First-principles data

Compound; System; Functional; Remark; Result
surface step Al(CH3CH(CH2)CH3)(Cp)* → Al(Cp)* + CH3CH(CH2)CH3* on the Al-terminated Ni2Al3(10-11) surface; -; optB88-vdW//rev-vdW-DF2; this method puts whole depositions too far uphill; ΔE_rxn (species adsorbed separately) -0.37 eV
dissociation of adsorbed Al(CH3)Cl into adsorbed AlCl and CH3 on the Al-terminated NiAl(100) surface; -; optB88-vdW//rev-vdW-DF2; this method puts whole depositions too far uphill; ΔE_rxn (species adsorbed separately) -0.48 eV
reaction Hf(MeCp)2(CH3)* → Hf(MeCp)2* + CH3* on Si-terminated HfSi(210) (axes b < c < a); -; optB88-vdW//rev-vdW-DF2; this method puts whole depositions too far uphill; ΔE_rxn (species adsorbed separately) 0.76 eV
amorphous SiOₓ with x = 1.5 (modelled as Si44O66); reaction Si-O + HCl → Si-Cl + H-O of one molecule with one Si-O bond, at one 1.66 Å bond picked for a low transition state, with the attacked Si bonded to 2 O and 2 Si, and the leaving O to 2 Si at an angle of 145° to the bond; r2SCAN on r2SCAN+rVV10 geometries; "the same calculation in r2SCAN+rVV10 missed its lab check on reaction energies; the glass is a bond-switching model"; product-state energy with the free molecule plus empty glass as the zero of energy (negative = more stable) 0.19 eV